DFT results

r2SCAN run on InAu2Sb (#123), Ge-for-Sb substitution, 1 out of 8 finished: density of electronic states g(E) within roughly 0.4 eV on either side of the Fermi level = 0.398 states/eV per atom
LDA run on BaAuCu (#187), Li-for-Au substitution, 1 out of 8 finished: density of electronic states g(E) within roughly 0.4 eV on either side of the Fermi level = 0.418 states/eV per atom
PBEsol run on RbCuF3 (#65), Ba-for-Rb substitution, 1 out of 6 finished: density of electronic states g(E) within roughly 0.4 eV on either side of the Fermi level = 0.362 states/eV per atom
r²SCAN-L run on SnPbCd8Se2Te8 (#65) finished: density of electronic states g(E) within roughly 0.4 eV on either side of the Fermi level = 0.267 states/eV per atom
rev-vdW-DF2 run on HfNbCS (#187), Ta-for-Nb substitution, 1 out of 8 finished: density of electronic states g(E) within roughly 0.4 eV on either side of the Fermi level = 0.341 states/eV per atom
SOGGA run on Ni2AuSn4 (R-3m) finished: density of electronic states g(E) within roughly 0.4 eV on either side of the Fermi level = 0.383 states/eV per atom
r2SCAN run on Ba2Pt3PdGa4 (#21), Ge-for-Ga substitution (site 3 of 3), 1 out of 12 finished: density of electronic states g(E) within roughly 0.4 eV on either side of the Fermi level = 0.511 states/eV per atom
N12 run on Mn7CdO12 (Im-3) finished: density of electronic states g(E) within roughly 0.4 eV on either side of the Fermi level = 0.526 states/eV per atom, near-E_F spin polarization = -28.33 %, largest atomic spin magnetic moment = 3.620 μB
PBEsol run on Rb2CoSe2 (#72), neutral interstitial Co, periodic cell with 30 atoms (remark: not the ground state) finished: density of electronic states g(E) within roughly 0.4 eV on either side of the Fermi level = 0.630 states/eV per atom, near-E_F spin polarization = -71.87 %, total magnetic moment per cell = 18.99 μB, largest atomic spin magnetic moment = 2.162 μB
HSEsol run on Zr2TaNbTe8 (#164), Sb-for-Te substitution (site 1 of 4), 1 out of 24 finished: density of electronic states g(E) within roughly 0.4 eV on either side of the Fermi level = 0.395 states/eV per atom
LDA run on BaCrS3 (P63/mmc), Yb substituting for Ba, 25% Yb (remark: 4f moments left out) finished: density of electronic states g(E) within roughly 0.4 eV on either side of the Fermi level = 0.539 states/eV per atom, near-E_F spin polarization = 51.21 %, total magnetic moment per cell = 7.41 μB, largest atomic spin magnetic moment = 1.757 μB
PBEsol run on Hf5Te4 (#87), Ag-for-Hf substitution (13-fold site), 1 out of 15 finished: density of electronic states g(E) within roughly 0.4 eV on either side of the Fermi level = 0.587 states/eV per atom
BEEF-vdW run on Ti3Rh (#63), Zr-for-Ti substitution (site 1 of 2), 1 out of 24 finished: density of electronic states g(E) within roughly 0.4 eV on either side of the Fermi level = 1.084 states/eV per atom
r²SCAN+D3(BJ) run on VSn3S3Se5 (Pm) finished: density of electronic states g(E) within roughly 0.4 eV on either side of the Fermi level = 0.251 states/eV per atom, near-E_F spin polarization = 61.15 %, largest atomic spin magnetic moment = 1.342 μB
HISS run on ordered CoSn0.5Ge0.5 (#14) finished: density of electronic states g(E) within roughly 0.4 eV on either side of the Fermi level = 0.398 states/eV per atom
HSE06 run on La9Co2Sn3 (#164), neutral La monovacancy (13-fold site), periodic cell with 28 atoms finished: density of electronic states g(E) within roughly 0.4 eV on either side of the Fermi level = 0.616 states/eV per atom
LDA run on Mn2Ag2AlS6 (#12) finished: density of electronic states g(E) within roughly 0.4 eV on either side of the Fermi level = 0.388 states/eV per atom, near-E_F spin polarization = -89.57 %, largest atomic spin magnetic moment = 2.343 μB
r²SCAN+D3(BJ) run on MgHf12Al3 (#123), neutral antisite Al on the Hf sublattice (site 2 of 5), periodic cell with 32 atoms finished: density of electronic states g(E) within roughly 0.4 eV on either side of the Fermi level = 0.751 states/eV per atom
N12-SX run on Ga3Al3N5Sb (P3m1) finished: density of electronic states g(E) within roughly 0.4 eV on either side of the Fermi level = 0.066 states/eV per atom
SOGGA run on Mn3Si (Fm-3m), Pd substituting for Si, 1 in 8 finished: density of electronic states g(E) within roughly 0.4 eV on either side of the Fermi level = 1.321 states/eV per atom, near-E_F spin polarization = 31.62 %, total magnetic moment per cell = 55.2 μB, largest atomic spin magnetic moment = 2.793 μB
r²SCAN+D3(BJ)+SOC run on CaPtCuGa2 (#119), neutral antisite Cu on the Ga sublattice, periodic cell with 25 atoms finished: density of electronic states g(E) within roughly 0.4 eV on either side of the Fermi level = 0.453 states/eV per atom
WC run on Nb2TiSiC4 (P3m1), Bi substituting for Nb (site 2 of 2), 1 in 8 finished: density of electronic states g(E) within roughly 0.4 eV on either side of the Fermi level = 0.413 states/eV per atom
optB88-vdW run on D019 MoIr3, Pb-for-Mo substitution, 1 out of 6 finished: density of electronic states g(E) within roughly 0.4 eV on either side of the Fermi level = 0.581 states/eV per atom
r2SCAN run on Cr6AlGe (#200) finished: density of electronic states g(E) within roughly 0.4 eV on either side of the Fermi level = 0.676 states/eV per atom
r²SCAN+SOC run on Ca2PtNi3 (#166), Ti-for-Ca substitution, 1 out of 8 finished: density of electronic states g(E) within roughly 0.4 eV on either side of the Fermi level = 0.796 states/eV per atom
r²SCAN+SOC run on HfZrCN (#156) finished: density of electronic states g(E) within roughly 0.4 eV on either side of the Fermi level = 0.221 states/eV per atom
r²SCAN+SOC run on CuAl2-type Ta2Ni (#140) finished: density of electronic states g(E) within roughly 0.4 eV on either side of the Fermi level = 0.828 states/eV per atom
PBEsol run on ScGe2 (Cmcm), Ga substituting for Ge (next to 2 Ge and 6 Sc), 1 in 36 finished: density of electronic states g(E) within roughly 0.4 eV on either side of the Fermi level = 0.436 states/eV per atom
PBEsol run on CaY2In9 (#123), neutral O interstitial, periodic cell with 24 atoms finished: density of electronic states g(E) within roughly 0.4 eV on either side of the Fermi level = 0.411 states/eV per atom
LDA run on Ni3Zn3Ga (R-3m) finished: density of electronic states g(E) within roughly 0.4 eV on either side of the Fermi level = 0.444 states/eV per atom
SCAN run on Sr2Rh3Zn (#166), neutral Rh monovacancy, periodic cell with 24 atoms finished: density of electronic states g(E) within roughly 0.4 eV on either side of the Fermi level = 0.765 states/eV per atom
rev-vdW-DF2 run on Y2Rh3Cu (#166) finished: density of electronic states g(E) within roughly 0.4 eV on either side of the Fermi level = 0.761 states/eV per atom